Computed values

When a 2D slab of orthorhombic Ga4Se3S (#26) (2-layer-thick film) is calculated with HISS+SOC, the calculated E_g is 2.87 eV.
We ran r2SCAN+D4 on a (10-10)-oriented surface of trigonal Na6OTe2 (#164) (11.8 Å thick film) and found that its calculated E_g is 1.79 eV.
When a (100)-oriented surface of tetragonal TiMo8 intermetallic (#139) (9.4 Å thick film) is calculated with DFT-HSE06, the calculated E_g is 0.00 eV.
We ran DFT-HSE06 on orthorhombic RbAu2AsS4 (#23) and found that its calculated E_g is 2.37 eV.
We ran HISS on a (11-20)-oriented surface of hexagonal Hf4GaGeC2 (#187) (6.5 Å thick film) and found that its calculated E_g is 0.00 eV.
We ran HISS on monoclinic Hf5C4N (#12) and found that its calculated E_g is 0.00 eV.
We ran WC on Cd2Hg2SiGeSe8 (C2) and found that its calculated E_g is 0.72 eV.
When a (110)-oriented surface of chalcopyrite CuBSe2 (#122) (3.7 Å thick film) is calculated with DFT-HSE06, the calculated E_g is 2.94 eV.
We ran DFT-HSE06 on LaSc2Al3 (P4/mmm) and found that its calculated E_g is 0.00 eV.
We ran HSE03 on a (10-10)-oriented surface of hexagonal VNiGa intermetallic (#194) (10.7 Å thick film) and found that its calculated E_g is 0.00 eV.
We ran OFR2 on monoclinic Pb2Sn4S4TeSe (#8) and found that its calculated E_g is 1.04 eV.
When tetragonal Al2PAs (#122) is calculated with WC, the calculated E_g is 1.40 eV.
When a (11-20)-oriented surface of trigonal InGa3N2As2 (#156) (3.6 Å thick film) is calculated with DFT-HSE06, the calculated E_g is 2.63 eV.
When monoclinic barium zinc mercury phosphide Ba3ZnHgP4 (#8) is calculated with DFT-HSE06, the calculated E_g is 0.18 eV.
When a (110)-oriented surface of tetragonal MoRu2Ni2 intermetallic (#107) (3.7 Å thick film) is calculated with v2-sregTM, the calculated E_g is 0.00 eV.
We ran DFT-HSE06 on a (101)-oriented surface of tetragonal lutetium bismuth oxide Lu2BiO2 (#139) (10.9 Å thick film) and found that its calculated E_g is 0.00 eV. Experiment gives bulk Lu2BiO2 (ThCr2Si2 type, I4/mmm) a band gap of 0 eV (a metal, no gap).
When tetragonal IrFe4Ru4 intermetallic (#139) is calculated with optPBE-vdW, the calculated E_g is 0.00 eV.
We ran HSEsol on W5Si3-type V5Si3 and found that its calculated E_g is 0.00 eV. As measured, V5Si3 (I4/mcm) has a band gap of 0 eV (metallic, no gap).
We ran rev-vdW-DF2 on monoclinic tin telluride Sn2Te3 (#12) and found that its calculated E_g is 0.00 eV.
We ran DFT-r2SCAN on a (11-20)-oriented surface of rhombohedral rubidium lithium yttrium chloride RbLi2YCl6 (#148) (9.7 Å thick film) and found that its calculated E_g is 4.99 eV.
We ran r2SCAN+SOC on a (110)-oriented surface of tetragonal ZrTa2Nb3 intermetallic (#123) (4.7 Å thick film) and found that its calculated E_g is 0.00 eV.
We ran r2SCAN+SOC on a (110)-oriented surface of half-Heusler MgPdSb (#216) (15.5 Å thick film) and found that its calculated E_g is 0.00 eV.
We ran DFT-r2SCAN on a (11-20)-oriented surface of rhombohedral potassium iridium sulfide KIrS2 (#160) (5.5 Å thick film) and found that its calculated E_g is 0.00 eV.
We ran DFT-r2SCAN on a (11-20)-oriented surface of hexagonal palladium tungsten phosphide PdWP2 (#194) (8.5 Å thick film) and found that its calculated E_g is 0.00 eV.
When Ni3Co (P63/mmc) is calculated with HSE12s (remark: doubtful: the cell isn't fully relaxed), the calculated E_g is 0.00 eV.
When cubic MnCo2Pb intermetallic (#225) is calculated with PBEsol+DMFT, the calculated E_g is 0.00 eV.
We ran MS-PBEl on orthorhombic palladium tin telluride Pd5SnTe2 (#69) and found that its calculated E_g is 0.00 eV.
We ran DFT-r2SCAN on a (11-20)-oriented surface of rhombohedral Fe2Co3Ni2 intermetallic (#160) (6.2 Å thick film) and found that its calculated E_g is 0.00 eV.
We ran DFT-HSE06 on monoclinic PtPd2Ag6 intermetallic (#12) and found that its calculated E_g is 0.00 eV.
When a (100)-oriented surface of tetragonal Ru3CoAl4 intermetallic (#139) (8.3 Å thick film) is calculated with DFT-r2SCAN, the calculated E_g is 0.00 eV.
We ran DFT-HSE06 on a (100)-oriented surface of tetragonal Ir4CuGa3 intermetallic (#139) (6.4 Å thick film) and found that its calculated E_g is 0.00 eV.
We ran DFT-HSE06 on monoclinic Sc3Au2Ga4 intermetallic (#12) and found that its calculated E_g is 0.00 eV.